Q: What does DFT (r2SCAN) give for Na$_{3}$VTe$_{4}$ (R3m) (remark: without LO-TO splitting)?
A: The top optical phonon is 286 cm⁻¹.

Q: What does DFT (PBEsol) give for ScRuCuSn (F$\bar{4}$3m) (remark: without LO-TO splitting)?
A: The top optical phonon is 238 cm⁻¹.

Q: What does MACE-MPA-0 (machine-learned potential) give for ordered In$_{0.6}$Ga$_{0.4}$Sb$_{0.4}$As$_{0.6}$ (Cm) (remark: without LO-TO splitting)?
A: The top optical phonon is 224 cm⁻¹.

Q: What does DFT (PBEsol) give for Mn3Ni2 (P4/mmm) (remark: doubtful; without LO-TO splitting)?
A: The top optical phonon is 270 cm⁻¹.